First-principles data

| crystal | symmetry | theory | Curie temperature [K] | mean field temperature [K] | Curie Weiss temperature [K] | magnon bandwidth [meV] | spin wave stiffness [meV Å²] | exchange stiffness [pJ/m] |
|---|---|---|---|---|---|---|---|---|
| Eu2Mg3H10 | C2/m | r²SCAN+U | 17 | 27 | 25 | 3.5 | 4.5 | 0.15 |